AlLaNi (space group C2/m) by DFT-r2SCAN -> electronic DOS in a window of about ±0.2 eV centered on the Fermi energy 0.455 states/eV per atom, Hill shear modulus 33.69 GPa, VRH-averaged elastic modulus E 86.76 GPa, VRH Poisson's ratio 0.288, longitudinal wave speed cL in a polycrystal 4.356 km s⁻¹, polycrystalline transverse sound velocity 2.379 km s⁻¹
spinel ZnGa2O4 (space group Fd-3m), +1.5% biaxial strain in the (001) plane, other dimensions held by DFT-r2SCAN -> average electron effective mass 0.25 mₑ